Calculated properties

crystal	symmetry	system	functional	remark	M_tot per cell [μ_B]	largest local magnetic moment (spin contribution) [μ_B]
Cd2SnO4	Pbam	Ru substituting for Cd, 1 in 8	r2SCAN+D3(BJ)-ATM	doubtful	0.490	0.332
LuBi₂O₄At	P4/mmm	Pb atom occupying a Bi lattice site, 1 in 8	r2SCAN+rVV10	doubtful	0.324	0.082
Mn₂Cl₂BrI	Cm	neutral Cl vacancy defect (site 2 of 2), 24-atom cell	r2SCAN+rVV10	-	1	4.578
Ba₄GaTaO₈	Cmmm	As atom occupying an O lattice site (next to 1 Ga and 1 Ta), 1 in 24	r2SCAN+D3(BJ)	-	1	0.356